Computed values

We ran DFT-r2SCAN on Ca2Pd4AuSn3 (P-4m2) and found that its C_abs/V of a small sphere in water (400–700 nm) is 32 μm²/μm³ and its C_abs/V of a small sphere in water (700–1350 nm) is 4.3 μm²/μm³.

We ran r2SCAN+rVV10 shifted to the HSE06 gap on Rb2K2HgAs2 (R-3m) and found that its n∞ is 2.34, its electronic contribution to the dielectric constant is 5.49, its index of refraction n for 589 nm light is 2.97, its long-wavelength refractive-index anisotropy is 0.709, its birefringence Δn at 589 nm is 1.269 and its absorption threshold for vertical transitions at α = 1 μm⁻¹ is 2.05 eV.

When monoclinic Cr1 Mn1 S4 (P2/m, No. 10) is calculated with r2SCAN+rVV10, the net magnetization is 0.85 Bohr magnetons per atom.

We ran r2SCAN + spin-orbit coupling on tetragonal Ga2 Po5 (I4/m, No. 87) and found that its valence-band spin splitting Δv is 0.00 meV, its spin-splitting parameter α of the valence band is 0.00 eV Å, its spin splitting of the conduction band is 0.00 meV and its conduction band spin splitting parameter αc is 0.00 eV Å.

When orthorhombic Cu1 S4 Sc6 (Cmcm, No. 63) is calculated with DFT-r2SCAN, the electron occupation of the 3d subshell per copper atom is 9.7, the occupied Cu 3d band centre relative to EF is -3.24 eV, the electron occupation of the 3d subshell per scandium atom is 2.0, the occupied Sc 3d band centre relative to EF is -2.70 eV, the electron occupation of the 3p subshell per sulfur atom is 4.7 and the occupied S 3p band centre relative to EF is -5.56 eV.

We ran DFT-r2SCAN on tetragonal Co1 Ga3 Ni2 (P4/mmm, No. 123) and found that its E_form is -0.30 eV atom⁻¹.

When orthorhombic Co2 Sb2 V1 Y1 (Pmn2_1, No. 31) is calculated with DFT-r2SCAN, the mean Bader charge on yttrium atoms is 1.59 e, the mean Bader charge on vanadium atoms is 1.08 e, the mean Bader charge on cobalt atoms is -0.77 e and the mean Bader charge on antimony atoms is -0.56 e.

We ran r2SCAN+U shifted to the HSE06 gap on triclinic Mo1 O6 Sr1 V1 (P1, No. 1) and found that its refractive index at 10° from [001] at a wavelength of 589 nm is 2.00, its refractive index at 589 nm nearly normal to the ac plane is 2.24 and its 589 nm refractive index along an indicatrix axis inclined at 15° to a is 2.34.

We ran r2SCAN+U on monoclinic Ba2 La1 O6 W1 (P2_1/c, No. 14) and found that its Pugh's ratio B/G is 2.96, its longitudinal wave speed cL is 5.11 km/s, its S-wave velocity VS is 2.47 km/s, its Debye velocity is 2.77 km/s, its Debye temp. is 327 K and its minimum lattice thermal conductivity is 0.88 W/(m K).

We ran DFT-r2SCAN on tetragonal Ag1 Cs2 F4 (I4/mmm, No. 139) and found that its K0 is 36 GPa.

We ran r2SCAN+rVV10 shifted to the HSE06 gap on orthorhombic Ba1 S2 Zn1 (Pnma, No. 62) and found that its absorption threshold for vertical transitions at α = 1 μm⁻¹ is 3.29 eV, its calculated onset–gap separation (E_onset − E_gap) is 0.50 eV, its absorption threshold for vertical transitions at α = 10 μm⁻¹ is 4.01 eV, its direct absorption coefficient at 589 nm is 0.00 per μm and its photovoltaic efficiency limit of a 0.5 μm film from direct optical transitions is 2.0 %.

When monoclinic Ga4 Ir2 La3 (C2/m, No. 12) is calculated with DFT-r2SCAN, the C11 is 129 GPa, the C12 is 70.0 GPa, the C13 is 48.8 GPa, the C22 is 135 GPa, the C23 is 70.4 GPa and the C33 is 112 GPa.